DFT results

formula & symmetry & method & result \\
\hline
Nd₆Si₄S₁₇ & P-1, No. 2 & r2SCAN & shortest Si–S bond length 2.09 angstrom; shortest Nd–S bond length 2.77 angstrom \\
C₂H₁₂Cl₄N₄O₂OsS₂ & P-4, No. 81 & r2SCAN+rVV10 & shortest H–Cl bond length 2.40 angstrom \\
CaNpO4 & C2/m & r2SCAN & shortest Np–O bond length 1.95 angstrom; shortest Ca–O bond length 2.38 angstrom \\
Mg₃Rh₃As & R-3m, No. 166 & r2SCAN & shortest Mg–Rh bond length 2.61 angstrom; shortest Rh–As bond length 2.61 angstrom \\
Nb2WMn & P4/mmm & r2SCAN & shortest Nb–Mn bond length 2.76 angstrom; shortest Nb–W bond length 2.77 angstrom \\
CoNi₂Rh & I-4m2, No. 119 & r2SCAN & shortest Co–Ni bond length 2.53 angstrom; shortest Co–Rh bond length 2.53 angstrom; closest Ni–Ni contact distance 2.53 angstrom \\
La₄Rh₂Ga & Cc, No. 9 & r2SCAN & shortest La–Rh bond length 2.69 angstrom; shortest Rh–Ga bond length 2.70 angstrom \\
MgPd₆Pt₅ & Cmmm, No. 65 & r2SCAN & shortest Pd–Pt bond length 2.72 angstrom; shortest Mg–Pd bond length 2.75 angstrom; closest Pt–Pt contact distance 2.76 angstrom \\